DFT results

When triclinic TaNb2WO8 (P-1) is calculated with MACE-MPA-0 (machine-learned potential) (remark: doubtful: it relaxed to a cell whose proportions differ from the given one's by over 8%), the atomic volume is 12.5 Å³/atom. When monoclinic Pt3Pd2Ni3Si4 (Pm) is calculated with PBE, the atomic volume is 13.5 Å³/atom. We ran PBEsol on monoclinic ordered In0.25Al0.75As (Cc) and found that its atomic volume is 24.1 Å³/atom. When rhombohedral ordered Sc0.5In0.5N (R-3m) is calculated with PET-OMAD-S (machine-learned potential), the atomic volume is 11.8 Å³/atom. We ran PET-MAD-S 1.6 (machine-learned potential) on KNaInAl (I-4m2) and found that its atomic volume is 26.1 Å³/atom. We ran r2SCAN on monoclinic MgCd2O3 (Cm) and found that its atomic volume is 14.7 Å³/atom. When Cd2HgS2Te (P3m1) is calculated with PET-MAD-S 1.6 (machine-learned potential), the atomic volume is 28.7 Å³/atom. When tetragonal TiAu4 (I4/m) is calculated with EAM (force field), the atomic volume is 17.4 Å³/atom.